At the r²SCAN+rVV10 level, a gain peak (mostly the antisymmetric deformation of CH3 bonded to N) in the infrared difference spectrum (after less before, reacting groups only, field normal to the surface, 20 cm-1 line width) of the step Zn-O-H* + Hf(NMe2)4 → Zn-O-Hf(NMe2)3* + HNMe2 (earlier: ZnMe2 binds at O-H and loses Me as CH4, then H2O replaces the grafted group's Me with OH, releasing CH4) on (101) surface of α-cristobalite SiO2 with 4.9 Q³ silanols/nm² (lateral cell size 1.6 nm²) (remark: such values missed their lab check in r2SCAN+rVV10; the product may have lower forms) shows an ω_harm of 1486 cm-1.